First-principles data

With r2SCAN+U, we obtain for NiCu3O5 (P-1) a cell volume per atom of 10.1 A^3/atom.